## pristine β-Si3N4(0001), surface Si atom (bonded to 3 N, and to Cl of the adsorbate; 0.3 Å below the adsorbate-free surface's top heavy atom; one of 3 alike) beside the adsorbed product of the step HfCl4 → HfCl3* + Cl*, 0.67 nm⁻² coverage
r²SCAN ΔSCF on r²SCAN+rVV10 geometries results
remark: its lab check passed, but had no case like this; the surface is metastable, as it has a lower form; the product may have lower forms
Si 2p3/2 BE (vs. E_vac of the adsorbate-free surface, one-point calibration to experiment): 108.08 eV
Si 2p3/2 binding energy shift relative to the substrate peak: 1.27 eV
initial-state contribution to the substrate-referenced silicon 2p3/2 binding-energy shift: 1.35 eV
Si 2p3/2 final-state shift vs. the substrate line: -0.08 eV

## pristine p(2×2)-reconstructed Si(100) with buckled dimers, surface Si atom (bonded to 3 Si, and to Al of the adsorbate; 0.3 Å below the adsorbate-free surface's top heavy atom) beside intact adsorbed Al(NMe2)3, 0.85 nm⁻² coverage
r²SCAN ΔSCF on r²SCAN+rVV10 geometries results
remark: its lab check passed, but had no case like this
Si 2p3/2 BE (vs. E_vac of the adsorbate-free surface, one-point calibration to experiment): 103.98 eV
Si 2p3/2 binding energy shift relative to the substrate peak: -0.27 eV
initial-state contribution to the substrate-referenced silicon 2p3/2 binding-energy shift: -0.32 eV
Si 2p3/2 final-state shift vs. the substrate line: 0.05 eV

## clean NiSi(010) (Pnma setting, b the shortest axis), surface Si atom (bonded to 4 Ni and Si, and to O of the adsorbate; 0.1 Å below the adsorbate-free surface's top heavy atom) beside reacted Cr(CO)6 (split into C5CrO5 (on Ni and Si) and CO (on Ni)), 0.89 nm⁻² coverage
r²SCAN ΔSCF on r²SCAN+rVV10 geometries results
remark: its lab check passed, but had no case like this; the thin slab distorts; the surface is metastable, as it has a lower form; other products may be lower
Si 2p3/2 BE (vs. E_F, one-point calibration to experiment): 100.05 eV
Si 2p3/2 binding energy shift relative to the substrate peak: 0.48 eV
initial-state contribution to the substrate-referenced silicon 2p3/2 binding-energy shift: 0.39 eV
Si 2p3/2 final-state shift vs. the substrate line: 0.09 eV

## O-precovered Ru(0001) (0.25 ML, hcp sites, 2×2), Si atom (in ClHSi; bonded to H and Cl, and to O and Ru of the surface) of reacted SiH2Cl2 (split into ClHSi (on O and Ru), H (on Ru) and Cl (on Ru)), 0.99 nm⁻² coverage
r²SCAN ΔSCF on r²SCAN+rVV10 geometries results
remark: its lab check passed, but had no case like this; other products may be lower
Si 2p3/2 BE (vs. E_F, one-point calibration to experiment): 100.43 eV

## hydrogen-passivated Si0.5Ge0.5(100)-2×1 surface (one H on each dimer atom), surface Si atom (bonded to Si and Ge, and to 2 O of the adsorbate; 0.1 Å above the adsorbate-free surface's top heavy atom) beside reacted H2O2 (split into 2 × OH (on Si)), 0.82 nm⁻² coverage
r²SCAN ΔSCF on r²SCAN+rVV10 geometries results
remark: one random arrangement of the alloy; other products may be lower
Si 2p3/2 BE (vs. E_vac of the adsorbate-free surface, one-point calibration to experiment): 105.53 eV
Si 2p3/2 binding energy shift relative to the substrate peak: 1.57 eV
initial-state contribution to the substrate-referenced silicon 2p3/2 binding-energy shift: 0.72 eV
Si 2p3/2 final-state shift vs. the substrate line: 0.85 eV

## Ir(111), with a quarter layer of O in fcc hollows (2×2), Si atom (bonded to H and 3 Cl, and to O and Ir of the surface) of intact adsorbed SiHCl3, coverage 0.98 per nm²
PBEsol ΔSCF on r²SCAN+rVV10 geometries results
remark: its lab check passed, but had no case like this; partly dissociated, with a bond stretched by over 18%; at best metastable, as a reacted form is lower
Si 2p3/2 BE (vs. E_F, one-point calibration to experiment): 101.02 eV

## clean CoSi2(111) with the surface stacking sequence Si/Co/Si, surface Si atom (bonded to H, 3 Co and 3 Si; level with the adsorbate-free surface's top heavy atom) beside reacted AlHMe2 (split into CH3Al (on Co and Si), H (on Co and Si) and CH3 (on Si)), 0.91 nm⁻² coverage
PBEsol ΔSCF on r²SCAN+rVV10 geometries results
remark: its lab check passed, but had no case like this; other products may be lower
Si 2p3/2 BE (vs. E_F, one-point calibration to experiment): 99.17 eV
Si 2p3/2 binding energy shift relative to the substrate peak: -0.40 eV

## pristine surface of amorphous InGaZnO4, Si atom (bonded to 3 Cl and Si, and to O of the surface) of intact adsorbed Si2Cl6, 0.86 nm⁻² coverage
r²SCAN ΔSCF on r²SCAN+rVV10 geometries results
remark: its lab check passed, but had no case like this; one small patch, and a learned potential made the glass; at best metastable, as a reacted form is lower
Si 2p3/2 BE (vs. E_vac of the adsorbate-free surface, one-point calibration to experiment): 108.65 eV

## clean AlN(10-10) slab, Si atom (bonded to 4 F) of intact adsorbed SiF4, 1.08 nm⁻² coverage
r²SCAN ΔSCF on r²SCAN+rVV10 geometries results
remark: its lab check passed, but had no case like this; at best metastable, as a reacted form is lower; less sure, as electrons probably drifted into a level that the hole pulls down
Si 2p3/2 BE (vs. E_vac of the adsorbate-free surface, one-point calibration to experiment): 111.67 eV

## a-HfO2 with OH coverage of 6.7 nm⁻², Si atom (bonded to O and 3 C) of intact adsorbed SiMe3(OMe), 0.84 nm⁻² coverage
PBEsol ΔSCF on r²SCAN+rVV10 geometries results
remark: its lab check passed, but had no case like this; one small patch, and a learned potential made the glass
Si 2p3/2 BE (vs. E_vac of the adsorbate-free surface, one-point calibration to experiment): 105.80 eV

## a-SiO2 with OH coverage of 4.1 nm⁻², Si atom (in Cl3Si; bonded to 3 Cl, and to O of the surface) of the adsorbed product of the step O-H* + Si(nPr)Cl3 → O-SiCl3* + C3H8, 0.69 nm⁻² coverage
PBEsol ΔSCF on r²SCAN+rVV10 geometries results
remark: its lab check passed, but had no case like this; one small patch, and a learned potential made the glass; the surface is metastable, as it has a lower form; the product may have lower forms
Si 2p3/2 BE (vs. E_vac of the adsorbate-free surface, one-point calibration to experiment): 109.33 eV
Si 2p3/2 binding energy shift relative to the substrate peak: 0.74 eV

## clean TiN(100) slab, Si atom (in H9NSi3; bonded to 4 H and N, and to N of the surface) of reacted trisilylamine (rearranged), 0.86 nm⁻² coverage
RPBE ΔSCF on r²SCAN+rVV10 geometries results
remark: its lab check passed, but had no case like this; other products may be lower
Si 2p3/2 BE (vs. E_F, one-point calibration to experiment): 101.37 eV

## bare Mo(110), Si atom (in C6H16NSi; bonded to 2 H and N, and to 3 Mo of the surface) of reacted SiH3(NiPr2) (split into C6H16NSi (on Mo) and H (on Mo)), coverage 0.89 per nm²
RPBE ΔSCF on r²SCAN+rVV10 geometries results
remark: its lab check passed, but had no case like this; other products may be lower
Si 2p3/2 BE (vs. E_F, one-point calibration to experiment): 99.97 eV

## bare W(110), Si atom (in SiH; bonded to H, and to 3 W of the surface) of reacted SiH4 (split into SiH3 (on W) and H (on W)), coverage 0.88 per nm²
RPBE ΔSCF on r²SCAN+rVV10 geometries results
remark: its lab check passed, but had no case like this; other products may be lower
Si 2p3/2 BE (vs. E_F, one-point calibration to experiment): 99.78 eV

## Al2O3(0001) (α phase, clean surface), Si atom (in I3Si; bonded to 3 I, and to O of the surface) of reacted SiI4 (split into I3Si (on Al and O) and I (on Al)), 0.73 nm⁻² coverage
PBEsol ΔSCF on r²SCAN+rVV10 geometries results
remark: its lab check passed, but had no case like this; other products may be lower
Si 2p3/2 BE (vs. E_vac of the adsorbate-free surface, one-point calibration to experiment): 107.70 eV

## gaseous tris(tert-butoxy)(hydroxy)silane (Si(OH)(OtBu)3), Si atom (bonded to 4 O), isolated gas-phase molecule
r²SCAN ΔSCF on r²SCAN+rVV10 geometries results
Si 2p3/2 core ionization energy (vacuum-level reference, calibrated using one measured peak): 107.49 eV
XPS chemical shift of Si 2p3/2 vs. Si bonded to 4 H in SiH4(g): 0.39 eV
initial-state part of BE(Si 2p3/2) − BE(2p3/2 of Si bonded to 4 H in SiH4 gas): 0.69 eV
final-state component ΔE_final of the Si 2p3/2 shift from Si bonded to 4 H in SiH4 gas: -0.30 eV

## gaseous bis(dimethylamino)dimethylsilane (SiMe2(NMe2)2), Si atom (bonded to 2 N and 2 C), isolated gas-phase molecule
RPBE ΔSCF on r²SCAN+rVV10 geometries results
Si 2p3/2 core ionization energy (vacuum-level reference, calibrated using one measured peak): 105.85 eV
XPS chemical shift of Si 2p3/2 vs. Si bonded to 4 H in SiH4(g): -1.25 eV

## gaseous disilane (Si2H6), Si atom (bonded to 3 H and Si; one of 2 alike), isolated gas-phase molecule
PBEsol ΔSCF on r²SCAN+rVV10 geometries results
Si 2p3/2 core ionization energy (vacuum-level reference, calibrated using one measured peak): 106.62 eV
XPS chemical shift of Si 2p3/2 vs. Si bonded to 4 H in SiH4(g): -0.48 eV

## 4H-SiC(0001) with a full monolayer of hydrogen atop the surface silicon atoms, surface Si atom (bonded to H and 3 C; level with the surface's top heavy atom; one of 12 alike)
PBEsol ΔSCF on r²SCAN+rVV10 geometries results
Si 2p3/2 core ionization energy (vacuum-level reference, calibrated using one measured peak): 105.47 eV
Si 2p3/2 binding energy shift relative to the substrate peak: -0.11 eV

## bare RuAl(110), Si atom (in BrSi; bonded to Br, and to 2 Ru of the surface) of reacted SiBr4 (split into BrSi (on Ru), 2 × Br (on Al and Ru) and Br (on Ru)), coverage 1.00 per nm²
PBEsol ΔSCF on r²SCAN+rVV10 geometries results
remark: its lab check passed, but had no case like this; other products may be lower
Si 2p3/2 BE (vs. E_F, one-point calibration to experiment): 99.82 eV

## clean Rh(111) surface, Si atom (bonded to 3 Cl and Si; one of 2 alike) of intact adsorbed Si2Cl6, 1.01 nm⁻² coverage
RPBE ΔSCF on r²SCAN+rVV10 geometries results
remark: its lab check passed, but had no case like this; at best metastable, as a reacted form is lower
Si 2p3/2 BE (vs. E_F, one-point calibration to experiment): 102.21 eV

## clean C54-TiSi2(001) slab, surface Si atom (bonded to Ti, and to 2 O of the adsorbate; 0.7 Å above the adsorbate-free surface's top heavy atom) beside reacted RuO4 (split into O3Ru (on Si and Ti) and O (on Si and Ti)), 0.64 nm⁻² coverage
r²SCAN ΔSCF on r²SCAN+rVV10 geometries results
remark: its lab check passed, but had no case like this; the thin slab distorts; the surface is metastable, as it has a lower form; other products may be lower
Si 2p3/2 BE (vs. E_F, one-point calibration to experiment): 100.27 eV
Si 2p3/2 binding energy shift relative to the substrate peak: 1.29 eV
initial-state contribution to the substrate-referenced silicon 2p3/2 binding-energy shift: 0.93 eV
Si 2p3/2 final-state shift vs. the substrate line: 0.36 eV